crystal	space group	theory	⟨q$_{Bader}$⟩(Pt) [e]	⟨q$_{Bader}$⟩(Si) [e]	⟨q$_{Bader}$⟩(As) [e]
PtSiAs	No. 61	r²SCAN	-1.11	1.32	-0.21